Computed values

monoclinic zirconium dioxide in P21/c, nitrogen–niobium complex (N_O–Nb_Zr) by PBE0 → (3+/0) thermodynamic transition level above the valence band edge 1.92 eV, (0/-) thermodynamic transition level above the valence band edge 4.62 eV, (-/2-) thermodynamic transition level above the valence band edge 5.19 eV
rutile titania, sodium interstitial (Na_i) by r2SCAN with HSE06 band edges (remark: further charges may be stable) → (+/0) thermodynamic transition level above the valence band edge 3.23 eV, (+/0) thermodynamic transition level below the conduction band edge 0.15 eV